Li2MnSiO4 in Pmn21, Bi substituting for Mn, 1 in 4 by HSE06 => calculated widest gap in the density of states around E$_{F}$ 2.242 eV, calculated energy gap between occupied and unoccupied states 1.835 eV, total spin moment per cell 16 μ_B, largest local spin magnetic moment μ$_{spin}$ 4.549 μ_B
ZnPb$_{5}$S$_{5}$Te in P1, No. 1 by LDA+U => calculated widest gap in the density of states around E$_{F}$ 0.872 eV, calculated energy gap between occupied and unoccupied states 0.872 eV
iron monosilicide, thin film exposing the (110) face, about 14 Å thick, with Os for the outermost Fe by LDA => mean density of states in a window of roughly ±0.2 eV centred on E$_{F}$ 0.395 states/eV per atom
In$_{2}$MgP$_{2}$(10-10) in P6$_{3}$/mmc, No. 194, 13.6 Å film by PBEsol => mean density of states in a window of roughly ±0.2 eV centred on E$_{F}$ 0.422 states/eV per atom